Calculated properties

Calculations on Al3W2Mo [P2/m] with PBEsol yield a volume of 15.3 Å³/atom.

With MS1, we obtain for BeMgZn2S4 [P-42m] a theoretical band gap of 3.55 eV.